the reaction MoCl5* → MoCl4* + Cl* on Mo(110) precovered with 10.7 NH per nm², 1.12 nm² cell by rev-vdW-DF2 (remark: this method missed its lab check on clean surfaces' barriers; the barrier may be too high, as the path starts above the reactants' lowest state; the layer rearranges into a higher form than its reference, and a lower one may exist) => transition-state energy referenced to the vapour-phase reactant -1.82 eV
NH<sub>3</sub>* dissociation to NH<sub>2</sub>* + H* on CH<sub>2</sub>CHCHCH<sub>2</sub>/Ru(0001) with 2.0 CH<sub>2</sub>CHCHCH<sub>2</sub> species/nm², simulation cell of 1.02 nm² in the surface plane by RPBE//rev-vdW-DF2 (remark: any barrier to entering the layer is left out) => transition-state energy referenced to the vapour-phase reactant 1.01 eV
reaction H2* → 2 H* on Si-terminated tetragonal MoSi2(112) precovered with 14.5 O per nm², simulation cell of 1.24 nm² in the surface plane by r²SCAN+rVV10//rev-vdW-DF2 (remark: the same calculation in rev-vdW-DF2 missed its lab check on clean surfaces' barriers; the layer has a lower arrangement that the search missed; the surface itself rearranges; may include a further rebuilding of the surface) => transition-state energy referenced to the vapour-phase reactant 1.09 eV
the reaction Al(C2H5)3* → Al(C2H5)2* + C2H5* on Al-terminated θ-CuAl2(001) precovered with 8.2 Cl per nm², 1.46 nm² cell by optB88-vdW//rev-vdW-DF2 (remark: the same calculation in rev-vdW-DF2 missed its lab check on clean surfaces' barriers; the surface itself rearranges; any barrier to entering the layer is left out) => transition-state energy referenced to the vapour-phase reactant -0.45 eV
decomposition of SiH<sub>2</sub>I<sub>2</sub>* into SiH<sub>2</sub>I* and I* over Si/Ti-terminated TiSi<sub>2</sub>(131) in the C54 phase (lattice constants ordered a < b < c) by optB88-vdW//rev-vdW-DF2 (remark: the same calculation in rev-vdW-DF2 missed its lab check; it probably has a faster way to split) => transition-state energy referenced to the vapour-phase reactant -2.18 eV
the reaction Al(acac)(CH3)2* → Al(acac)(CH3)* + CH3* on Al/Ir-terminated IrAl(110), acac: acetylacetonate by RPBE//rev-vdW-DF2 => transition-state energy referenced to the vapour-phase reactant 0.77 eV
HCl* → Cl* + H* on Cl-precovered Rh(111) (7.0 Cl atoms/nm²), simulation cell of 1.01 nm² in the surface plane by RPBE//rev-vdW-DF2 (remark: any barrier to entering the layer is left out) => transition-state energy referenced to the vapour-phase reactant 0.87 eV
dissociation of adsorbed C<sub>2</sub>H<sub>4</sub> into 2 adsorbed CH<sub>2</sub> on the Al/Ni-terminated NiAl(110) surface by RPBE//rev-vdW-DF2 => transition-state energy referenced to the vapour-phase reactant 1.61 eV